Calculated properties

| Crystal | Space group | System | Theory | Result |
|---|---|---|---|---|
| Au1 Ca2 Ga4 Ir3 | P4̄m2, No. 115 | 193Ir Mössbauer spectroscopy | DFT (r2SCAN) | average Mössbauer isomer shift (IS) referenced to iridium metal 0.59 mm/s |
| HfPd5Sn | P4/mmm | - | DFT (r2SCAN) | average Bader volume of Hf 12.4 Å^3; average Bader volume of Pd 18.0 Å^3; average Bader volume of Sn 18.1 Å^3 |